First-principles data

r2SCAN+rVV10 run on Sc3ZrO6(1 1 0) [Ia-3, cubic] finished: surface energy σ = 1.4 J/m²
r2SCAN+rVV10 run on MgBeSe2 [I-42d, tetragonal], neutral Mg vacancy defect (Vac_Mg), magnesium chemical potential at its upper limit finished: formation enthalpy = 5.2 eV
G0W0 from r2SCAN run on YCuW2O8 [P2/c, monoclinic], start: r²SCAN, carriers: electrons finished: electron effective mass m* from single-shot GW along the axis of smallest mass = 1.78 m0, largest principal electron effective mass (G₀W₀) = 7.74 m0, assured DOS mass m_d* for electrons from G₀W₀ = 3.04 m0, electron complexity factor (G0W0) = 1.8, assured electron Fermi-surface complexity factor N_v*K* at the G₀W₀ level = 1.7
r²SCAN run on Pr3Au5In [Amm2, orthorhombic] (remark: 4f moments left out) finished: magnetic moment per atom = 0.0 μB/atom
r²SCAN run on ZrZn2In [P4/mmm] finished: shear modulus G = 65 GPa, Young modulus = 161 GPa
r²SCAN run on V2Rh5Si [P4/mmm] (remark: the magnetic order is undecided) finished: magnetic moment per atom = 0.1 μB/atom
revTPSS run on TiNb4Mo3 [Pmmm, orthorhombic] finished: E_form = -0.1 eV per atom
r²SCAN run on Mn2Pd4InSb [R-3m, rhombohedral] finished: volume = 16 Å^3/atom
r²SCAN run on HfTiZnN [Cmcm] finished: density = 9.30 g/cc, energy relative to competing phases = -13 meV per atom, E_coh = 5.51 eV per atom, electronic density of states at the Fermi level N(E_F) = 0.44 per eV per atom
r2SCAN+rVV10 run on Sm3Au3Bi4 [I-43d], (110) surface finished: work function = 4.2 eV
the study of adsorption in HSE06 (starting from r2SCAN+rVV10's structures) run on Ca3AlSb3(1 0 0) [Pnma, orthorhombic] finished: sulfur adsorption energy calculated with the HSE06 hybrid functional = -0.88 eV
r²SCAN run on Sc8C4N [C2/m] finished: density = 3.39 g/cc, E_coh = 6.01 eV per atom, electronic density of states at the Fermi level N(E_F) = 0.254 per eV per atom
r2SCAN+rVV10 run on ordered GaSb0.5P0.5 [I-42d, tetragonal] finished: magnetic moment per atom = 0.0 μB/atom
r²SCAN run on GaSbO2 [P63/mmc, hexagonal] finished: E_form = -1.4 eV per atom
GGA-PBEsol run on TiV3C2As2 [P3m1], (01-13) surface finished: surface energy σ = 2.0 J/m²
r²SCAN run on ZrRh2Si2 [I4/mmm], (104) surface finished: surface energy σ = 2.0 J/m²